DFT results

When amorphous Hf0.56Lu0.44O0.712N0.712 is calculated with r2SCAN+rVV10 (remark: a learned potential made the glass), the volumetric mass density is 9.811 g cm⁻³, the Young's modulus of elasticity is 149 GPa, the average cation coordination number is 5.63, the mean bond length is 2.190 Å and the formation energy is -2.71 eV per atom. We ran r2SCAN+rVV10 on amorphous Ge44Sb26S30 (remark: a learned potential made the glass) and found that its volumetric mass density is 4.695 g cm⁻³, its Young's modulus of elasticity is 42.0 GPa, its CN_avg is 3.21, its mean bond length is 2.525 Å and its formation energy is -0.0231 eV per atom. We ran r2SCAN with HSE06's shift on amorphous Ge20Sb7S50Te23 (remark: a learned potential made the glass; this method failed a lab check: Tauc gap, between like materials) and found that its calculated optical band gap E_g from the Tauc plot is 1.36 eV. When amorphous B45N40H10C5 (2.497 g/cc) is calculated with r2SCAN with HSE06's shift (remark: a learned potential made the glass; this method failed a lab check: refractive index), the n at 633 nm is 2.210. We ran r²SCAN on amorphous 57.4ZnO–28.7GeO2–11.3WO3–2.6Al2O3 (mol%) (remark: a learned potential made the glass) and found that its static relative permittivity ε_r is 12.1. We ran r²SCAN on amorphous Si0.5Ca0.42Al0.08O0.77N0.513 (remark: a learned potential made the glass) and found that its static relative permittivity ε_r is 10.2. We ran r2SCAN+rVV10 on amorphous 44.7MgO–37.6SiO2–17.6Al2O3 (mol%) (remark: a learned potential made the glass) and found that its volumetric mass density is 2.846 g cm⁻³, its Young's modulus of elasticity is 108 GPa, its average cation coordination number is 4.41, its mean bond length is 1.838 Å and its formation energy is -3.06 eV per atom. When amorphous 85.1TiO2–11.5Nb2O5–3.4Ta2O5 (mol%) is calculated with r2SCAN with HSE06's shift (remark: a learned potential made the glass), the calculated optical band gap E_g from the Tauc plot is 4.02 eV and the n at 633 nm is 2.395. When amorphous Fe39Co30B17W14 is calculated with r²SCAN (remark: a learned potential made the glass), the volumetric mass density is 10.08 g cm⁻³, the CN_avg is 12.3, the mean bond length is 2.508 Å and the formation energy is 0.105 eV per atom. When amorphous As10Se60Te30 is calculated with r²SCAN (remark: a learned potential made the glass), the static relative permittivity ε_r is 19.7. We ran r²SCAN on amorphous Zn67W20Ge13 oxide (remark: a learned potential made the glass) and found that its static relative permittivity ε_r is 13.5. We ran r²SCAN on amorphous Fe84B10Co6 (remark: a learned potential made the glass) and found that its volumetric mass density is 7.558 g cm⁻³, its CN_avg is 12.4, its mean bond length is 2.528 Å and its formation energy is 0.0839 eV per atom. When amorphous Ti51Al49 oxide is calculated with r2SCAN with HSE06's shift (remark: a learned potential made the glass), the calculated optical band gap E_g from the Tauc plot is 4.14 eV and the n at 633 nm is 2.103. When amorphous Ca70Mg30 is calculated with r²SCAN (remark: a learned potential made the glass), the volumetric mass density is 1.593 g cm⁻³, the CN_avg is 12.3, the mean bond length is 3.726 Å and the formation energy is 0.0233 eV per atom. We ran r2SCAN with HSE06's shift on melt-quenched amorphous Si–Al–O–N (26.4 at.% Si, 15.5 at.% Al, 22.7 at.% O and 35.5 at.% N) (remark: a learned potential made the glass) and found that its calculated optical band gap E_g from the Tauc plot is 4.84 eV and its n at 633 nm is 1.877. We ran r2SCAN with HSE06's shift on amorphous 29.7B2O3–26.6Na2O–43.8SiO2 (mol%) (remark: a learned potential made the glass) and found that its calculated optical band gap E_g from the Tauc plot is 6.29 eV and its n at 633 nm is 1.472. When amorphous 60.4SiO2–27.1BaO–4.2Al2O3–8.3ZrO2 (mol%) is calculated with r2SCAN with HSE06's shift (remark: a learned potential made the glass), the calculated optical band gap E_g from the Tauc plot is 5.94 eV and the n at 633 nm is 1.635. We ran r2SCAN+rVV10 on amorphous Sb40Ge20Sn10Se30 (remark: a learned potential made the glass) and found that its volumetric mass density is 5.658 g cm⁻³, its Young's modulus of elasticity is 34.0 GPa, its CN_avg is 3.12, its mean bond length is 2.719 Å and its formation energy is -0.0399 eV per atom. When amorphous As24Ge11.5Sb11Se53.5 is calculated with a learned potential, the volumetric mass density is 4.461 g cm⁻³, the atomic density is 32.77 atoms/nm³ and the ⟨CN⟩ is 2.618. When amorphous 44.8Ga2O3–22.4Al2O3–27.6ZnO–5.2In2O3 (mol%) is calculated with r²SCAN (remark: a learned potential made the glass), the static relative permittivity ε_r is 10.2. We ran r2SCAN with HSE06's shift on amorphous Ge36Te50Se14 (remark: a learned potential made the glass; this method failed a lab check: Tauc gap, between like materials) and found that its calculated optical band gap E_g from the Tauc plot is 0.551 eV. We ran r²SCAN on amorphous Zn58Ge23W19 oxide (remark: a learned potential made the glass) and found that its static relative permittivity ε_r is 11.8. When amorphous Co75Ti14B11 is calculated with r²SCAN (remark: a learned potential made the glass), the volumetric mass density is 7.876 g cm⁻³, the mean bond length is 2.498 Å and the formation energy is -0.0343 eV per atom. We ran r2SCAN+rVV10 on amorphous Si32Te50S18 (remark: a learned potential made the glass) and found that its volumetric mass density is 3.856 g cm⁻³, its Young's modulus of elasticity is 15.5 GPa, its CN_avg is 2.66, its mean bond length is 2.439 Å and its formation energy is -0.151 eV per atom.